Computed values

formula; space group; system; functional; remark; result
GaN; P63mc; wurtzite structure, in compression along [10-10], other stresses relaxed; RPBE; -; "σ_true (compression positive) at compressive strain ε = 12% 29.2 GPa; σ_true (compression positive) at compressive strain ε = 14% 32.3 GPa; σ_true (compression positive) at compressive strain ε = 16% 34.2 GPa; σ_true (compression positive) at compressive strain ε = 17.1% 34.3 GPa; σ_true (compression positive) at compressive strain ε = 18% 33.8 GPa; σ_true (compression positive) at compressive strain ε = 19% 33.3 GPa"
InP; F-43m; compression ∥ [111], all other σ_ij = 0; RPBE; -; "σ_true (compression positive) at compressive strain ε = 23% 16.0 GPa; σ_true (compression positive) at compressive strain ε = 24% 15.7 GPa; σ_true (compression positive) at compressive strain ε = 25% 15.6 GPa; σ_true (compression positive) at compressive strain ε = 26% 14.2 GPa"
Cu; Fm-3m; compression ∥ [111], all other σ_ij = 0; DFT-PBEsol; -; σ_true (compression positive) at compressive strain ε = 12% 27.5 GPa
Ir; Fm-3m; compression ∥ [110], all other σ_ij = 0; DFT-r2SCAN; past the first instability in r2SCAN; "σ_true (compression positive) at compressive strain ε = 19% 177.2 GPa; σ_true (compression positive) at compressive strain ε = 20% 191.8 GPa; σ_true (compression positive) at compressive strain ε = 22% 235.4 GPa"